Calculated properties

trigonal PoSbBr (space group P3m1) was studied in PET-MAD-S 1.6+D3(BJ) (machine-learned potential), where its heat of formation equals -0.44 eV per atom.
Within DFT (r2SCAN), rhombohedral Ca3NiTiO6 (space group R-3c) is found to have a heat of formation of -2.92 eV per atom.
Within DFT (r2SCAN), monoclinic Ir3CuAl4 (space group P2/m) is found to have a heat of formation of -0.76 eV per atom.
GaSbSe (space group Cm) was studied in r2SCAN+rVV10, where its heat of formation equals -0.42 eV per atom.
Within DFT-LDA, orthorhombic Fe2WMoS8 (space group Imm2) is found to have a heat of formation of -0.94 eV per atom.
Within MACE-MPA-0 (machine-learned potential), rhombohedral In3Al2As2Sb3 (space group R3m) is found to have a heat of formation of -0.18 eV per atom.
Within r2SCAN+rVV10, monoclinic W2MoTe6 (space group C2/m) is found to have a heat of formation of -0.06 eV per atom.
hexagonal GaAl2Sb3 (space group P63mc) was studied in DFT (r2SCAN), where its heat of formation equals -0.23 eV per atom.
monoclinic Na2LuScTe4 (space group P2/m) was studied in PET-OMat-S (machine-learned potential), where its heat of formation equals -1.23 eV per atom.
cubic Li2MgSi (space group F-43m) was studied in DFT (PBEsol), where its heat of formation equals -0.26 eV per atom.
Within DFT (r2SCAN), orthorhombic MoPt3NiSi7 (space group Pmm2) is found to have a heat of formation of -0.32 eV per atom.
Within DFT (r2SCAN), tetragonal Ca2PbO4 (space group I4/mmm) is found to have a heat of formation of -2.13 eV per atom.
orthorhombic NbV2Si6 (space group C222) was studied in optB88-vdW (remark: doubtful: it includes the strain energy of another functional's geometry), where its heat of formation equals -0.33 eV per atom.
Within DFT (PBEsol), hexagonal YPd2Al (space group P63/mmc) is found to have a heat of formation of -0.94 eV per atom.
tetragonal Sr2PdCd (space group P4/mmm) was studied in PET-MAD-S 1.6 (machine-learned potential), where its heat of formation equals -0.45 eV per atom.
orthorhombic TaRh (space group Pmma) was studied in RPA@r2SCAN, where its heat of formation equals -0.46 eV per atom.
tetragonal Ni2InBi (space group P4mm) was studied in DFT (PBEsol), where its heat of formation equals 0.10 eV per atom.
rhombohedral NaBi2TaO6 (space group R3) (ordering with R3 symmetry, 29% of pairs unlike) was studied in DFT (r2SCAN), where its heat of formation equals -2.03 eV per atom.
tetragonal LaPt2Ge2 was studied in PET-OMAD-S (machine-learned potential), where its heat of formation equals -0.98 eV per atom.
Within rev-vdW-DF2, monoclinic Mg2HfZrN4 (space group P2/m) is found to have a heat of formation of -1.61 eV per atom.
monoclinic HfPtS4 (space group C2/m) was studied in PET-OMAD-S (machine-learned potential) (remark: doubtful: it includes the strain energy of another functional's geometry), where its heat of formation equals -0.92 eV per atom.
orthorhombic BaAg2 (space group Cmmm) was studied in BEEF-vdW, where its heat of formation equals -0.35 eV per atom.
Within TM, tetragonal Hf2FeSi (space group I-4m2) (remark: doubtful: it includes the strain energy of another functional's geometry) is found to have a heat of formation of -0.60 eV per atom.
orthorhombic Pb2Cd2SeTe3 (space group Pmm2) was studied in DFT (r2SCAN), where its heat of formation equals -0.48 eV per atom.